DFT results

Ru substituting for Pt (11-fold site) in Pt2Si (P31m) (1 in 18) was studied in HSE06, where its density of states within about 0.4 eV of the Fermi level equals 0.195 states/eV per atom.
hexagonal Al3MnY3Si2 (P-62m) was studied in LDA (remark: not the ground state), where its density of states within about 0.4 eV of the Fermi level equals 0.536 states/eV per atom, its spin polarisation near the Fermi level equals -46.90 %, its largest spin moment on one atom equals 1.721 μB, its magnetocrystalline anisotropy (positive for an easy axis) equals -0.033 meV/atom, its magnetocrystalline anisotropy per volume (positive for an easy axis) equals -0.294 MJ/m³ and its orbital moment of the most magnetic element equals 0.042 μB.